DFT results

| Crystal | Space group | System | Theory | Remark | Result |
|---|---|---|---|---|---|
| WMoS4 | Pm | - | PBE+D3(BJ) | - | average layer spacing d_avg 6.019 Å |
| Hf2SSeTe2 | P3m1 | P substituting for S, 1 in 4 | PBE+D3(BJ) | doubtful: the average over energy may be far from the value at the Fermi level itself, and can even change the other way | DOS near E_F (about ±0.4 eV) 0.399 states/eV per atom |
| Al3GaAs4 | P-43m | - | PET-OMat-S (machine-learned potential) | - | V/N 23.6 Å³ per atom |
| orthorhombic TaNb5P6 | Imm2, #44 | (010) slab, 15.1 Å thick | PBEsol | doubtful: it includes the strain energy of another functional's geometry | surface energy per unit area 2.91 J/m2 |